Within r2SCAN, neutral interstitial S ($\mathrm{S_{i}}$) in trigonal Cu$_{3}$FrS$_{2}$ [P$\bar{3}$m1] (36-atom host supercell) is found to have a calculated widest gap in the density of states around E$_{F}$ of 1.739 eV and a calculated gap between the highest occupied and lowest unoccupied levels of 0.081 eV. Sr2Cu2ScAlN2 [Imma] was studied in r2SCAN, where its mean nearest-neighbour (NN) separation for scandium equals 1.917 Å.